DFT results

Q: What does PET-MAD-S 1.6+D3(BJ) (machine-learned potential) give for BeHg3Se2Te2 (Cmm2, #35)?
A: The enthalpy of formation is -0.31 eV per atom.

Q: What does PBEsol give for SnGeSeTe (R3m, #160) (remark: without LO-TO splitting)?
A: The top zone-centre optical mode is 165 1/cm.

Task: estimate the r2SCAN+rVV10 result for Zr2CoNiBi2 (P-4m2, #115).
Answer: enthalpy of formation -0.42 eV per atom

Task: estimate the SevenNet-l3i5 (machine-learned potential) result for Mn4GaTl (Cmmm) (remark: doubtful: it relaxed to a cell whose proportions differ from the given one's by over 8%).
Answer: V/N 14.0 Å3/atom

Task: estimate the PBEsol result for CrTeO6 (P4/mmm, #123).
Answer: D(E) averaged from about 0.2 eV below to about 0.2 eV above EF 0.291 states/eV per atom

Task: estimate the BLYP result for Sc2SbO2 (I4/mmm).
Answer: D(E) averaged from about 0.2 eV below to about 0.2 eV above EF 0.122 states/eV per atom

Q: What does HSE12+SOC give for Zn2SbTi3O8 (R-3m, #166) (+2% biaxial strain parallel to (10-10))?
A: The calculated bandgap is 0.00 eV.

Q: What does mBEEF give for InGa3BAs5 (R3m) (at 6 GPa)?
A: The D(E) averaged from about 0.2 eV below to about 0.2 eV above EF is 0.024 states/eV per atom.